Within the study of adsorption in HSE06+D4 (starting from r²SCAN's structures), the (0001) face of strontium calcium aluminum carbide SrCa<sub>2</sub>Al<sub>6</sub>C<sub>6</sub> (No. 164) is found to have a HSE06+D4 adsorption energy of hydrogen of -1.17 eV.
Within the study of adsorption in HSE06+D4 (starting from r²SCAN's structures), the (010) surface of YTiO2N (P212121) (slab: large) is found to have a HSE06+D4 adsorption energy of hydrogen of -0.51 eV.
Within the study of adsorption in HSE06+D4 (starting from r²SCAN's structures), the intermetallic NiCuBe<sub>2</sub>(110) surface (No. 225) is found to have a HSE06+D4 adsorption energy of hydrogen of -0.75 eV, a ΔE<sub>ads</sub>(CH<sub>3</sub>) at the HSE06-D4 level of 0.17 eV and a difference in adsorption energies (H minus CH<sub>3</sub>) at the HSE06-D4 level of -0.91 eV.
The (0001) surface of Nb3Al2C2 (P63/mmc) was studied in the study of adsorption in HSE06+D4 (starting from r²SCAN's structures), where its HSE06+D4 adsorption energy of hydrogen equals -0.48 eV.
The (100) face of calcium cadmium oxide Ca<sub>3</sub>CdO<sub>4</sub> (No. 139) was studied in the study of adsorption in HSE06+D4 (starting from r²SCAN's structures) (remark: at this coverage), where its HSE06+D4 adsorption energy of hydrogen equals 0.58 eV.
Within the study of adsorption in HSE06+D4 (starting from r²SCAN's structures), the AuHf<sub>30</sub>SbC<sub>15</sub>Br<sub>29</sub>(001) surface (No. 8) is found to have a HSE06+D4 adsorption energy of hydrogen of -0.60 eV, a ΔE<sub>ads</sub>(OH) at the HSE06-D4 level of 0.09 eV and a difference in adsorption energies (H minus OH) at the HSE06-D4 level of -0.69 eV.
Within the study of adsorption in HSE06+D4 (starting from r²SCAN's structures), the intermetallic NiSn(10-10) surface (No. 194) is found to have a HSE06+D4 adsorption energy of hydrogen of -0.61 eV.
Within the study of adsorption in HSE06+D4 (starting from r²SCAN's structures), the BeAl<sub>2</sub>SiAs<sub>4</sub>(010) surface (No. 7) is found to have a HSE06+D4 adsorption energy of hydrogen of 0.48 eV.
the Ti<sub>2</sub>BO(010) surface (No. 63) was studied in the study of adsorption in HSE06+D4 (starting from r²SCAN's structures), where its HSE06+D4 adsorption energy of hydrogen equals -0.01 eV.
the ScTi<sub>5</sub>C<sub>4</sub>N<sub>2</sub>(10-14) surface (No. 164) was studied in the study of adsorption in HSE06+D4 (starting from r²SCAN's structures), where its HSE06+D4 adsorption energy of hydrogen equals -0.60 eV, its HSE06+D4 adsorption energy of chlorine equals -1.60 eV and its ΔE_H* − ΔE_Cl* at the HSE06-D4 level equals 1.00 eV.
The (001) face of terbium phosphide Tb<sub>15</sub>P<sub>14</sub> (No. 87) was studied in the study of adsorption in HSE06+D4 (starting from r²SCAN's structures), where its HSE06+D4 adsorption energy of hydrogen equals -1.16 eV.
The (001) face of cesium rubidium platinum telluride Cs<sub>5</sub>RbPtTe<sub>2</sub> (No. 62) was studied in the study of adsorption in HSE06+D4 (starting from r²SCAN+rVV10's structures), where its HSE06+D4 adsorption energy of hydrogen equals -0.23 eV.